| Formula | Symmetry | Case | Theory | Remark | Result |
|---|---|---|---|---|---|
| monoclinic HfO2 | P21/c | Nb on Hf's site next to Si on Hf's site, charge -1, spin 1, about C1 symmetry, nucleus: Hf with 7 O at 2.04 to 2.26 Å, 3.57 Å from the atom with the most spin | DFT-HSE06 | hardly checked against measurements for such a metal; the isotropic part lacks core polarization | hafnium-177 hyperfine interaction tensor eigenvalue closest to zero 5.42 MHz; principal component of A(¹⁷⁷Hf) with the second-largest magnitude 5.88 MHz; ¹⁷⁷Hf A-tensor eigenvalue of largest magnitude 6.18 MHz |
| α-cristobalite SiO2(101) with 4.9 single silanols per nm² | - | reaction O-Ru(C5H5)* + O3 → O-Ru(C5H5O3)* (oxidant's insertion; following O-H* + RuCp2 → O-Ru(C5H5)* + CpH; the grafted Ru is bonded to one O and one OH of the surface), 1.63 nm² cell | transition-state theory on rev-vdW-DF2//r²SCAN+rVV10 | not checked against measurements; a barrierless path may exist; a spin crossing wasn't calculated; its electronic state is in doubt; one determinant describes ozone poorly | log10 of the reaction rate per free site in s⁻¹ from the gas at 1 Torr and 200 °C 2.4; log10 of the reaction rate per free site in s⁻¹ from the gas at 1 Torr and 300 °C 2.4; log10 of the reaction rate per free site in s⁻¹ from the gas at 1 Torr and 400 °C 2.3 |